Simulation summary

We ran B3LYP on Pb2TiSnO6 in Pmm2 (+1% biaxial strain in the (001) plane) and found that its theoretical minimum direct band gap is 3.467 eV.